First-principles data

## cubic Si in Fd-3m, no. 227, (111)[11-2] shear at a constant hydrostatic pressure of 8 GPa, other stress components relaxed, stress and strain relative to the hydrostatic state
DFT-r2SCAN results
volume change (at 1.4% shear strain): 0.0 %
volume change (at 3.5% shear strain): 0.0 %
volume change (at 7% shear strain): -0.1 %
volume change (at 10.5% shear strain): -0.4 %
volume change (at 14% shear strain): -0.7 %
volume change (at 17.5% shear strain): -1.2 %